Calculated properties

copper dialuminide (110)/yttrium nitride (100) stack
functional: r2SCAN+rVV10
shortest distance across: 1.91 Å
interface dipole: 1.97 eV

gold(111)/lithium iodide (100) stack
functional: r2SCAN+rVV10
shortest distance across: 2.94 Å
interface dipole: 0.814 eV

titanium trialuminide (112)/cubic hafnium oxide (110) stack
functional: r2SCAN+rVV10
shortest distance across: 1.96 Å
interface dipole: 2.01 eV

Ti$_{5}$Si$_{4}$(001)/barium trisulfide (001) stack
functional: r2SCAN+rVV10
shortest distance across: 2.32 Å
interface dipole: -0.930 eV

rhenium(10-10)/boron phosphide (110) stack, lattice match 2
functional: r2SCAN+rVV10
shortest distance across: 2.31 Å
interface dipole: -0.677 eV

I-4 Ni3P(110) on Fm-3m CsH(100)
functional: r2SCAN+rVV10
shortest distance across: 1.56 Å
interface dipole: 4.09 eV

platinum(111)/lanthanum fluoride selenide (0001) stack
functional: r2SCAN+rVV10
shortest distance across: 2.35 Å
interface dipole: 0.448 eV

Nb$_{5}$N$_{6}$(10-12)/silica(100) (P4$_{1}$2$_{1}$2) stack
functional: r2SCAN+rVV10
shortest distance across: 1.68 Å